First-principles data

tetragonal TaTiW4Mo2 (space group P-4m2, #115) | r²SCAN | mean density of states in a window of roughly ±0.2 eV centred on EF: 0.558 states/eV per atom
cubic BaSrAgBi (space group F-43m, #216), P = 4 GPa | GAM | lowest Γ-point phonon frequency excluding acoustic modes (imaginary reported as negative): 71.74 1/cm
β-V2O5, biaxially strained by -2.4% in the (001) plane | r²SCAN+D3(BJ) | E(ε) − E(0): 11.45 meV per atom | avg. in-plane stress (+ = tension): -6.839 GPa
TaNbP2 (space group Pmm2), -1.5% biaxial strain in the (010) plane | r²SCAN | lowest Γ-point phonon frequency excluding acoustic modes (imaginary reported as negative): 83.86 1/cm